Formula & Symmetry & Case & Method & Remark & Substitution energy [eV] \\
\hline
Hg2Zn2S3Se & P3m1, No. 156 & In replacing Zn (In_Zn) (site 1 of 4), on 1 of 12 sublattice sites & PET-OMat-S+D3(BJ) (machine-learned potential) & - & 0.42 \\
HfZrTiSe6 & P3m1, No. 156 & Sb replacing Zr (Sb_Zr), on 1 of 4 sublattice sites & PBE+D3(BJ) & - & 4.11 \\
β-InSe & P63/mmc & Zn substituting for In, 1 in 16 & PBE+D3(BJ) & - & 0.61 \\
β-nickel monoaluminide & - & Ga replacing Al (Ga_Al), on 1 of 16 sublattice sites & r2SCAN meta-GGA & doubtful: it includes the strain energy of another functional's geometry & 0.64 \\
Sc5InN6 & C2/m, No. 12 & S replacing N (S_N) (next to 1 In and 5 Sc), on 1 of 12 sublattice sites & r2SCAN meta-GGA & doubtful: it includes the strain energy of another functional's geometry & 1.41 \\
ZrTiSi2 & Pmn21, No. 31 & vanadium replacing Ti, on 1 of 8 sublattice sites & r2SCAN meta-GGA & doubtful: it includes the strain energy of another functional's geometry & 0.98 \\
rock salt titanium carbide & - & Hf replacing Ti (Hf_Ti), on 1 of 16 sublattice sites & AM05 & doubtful: it includes the strain energy of another functional's geometry & 0.28 \\
BaZrO3 & I4/mcm & La substituting for Zr, 1 in 6 & DFT (PBE) & - & 3.78 \\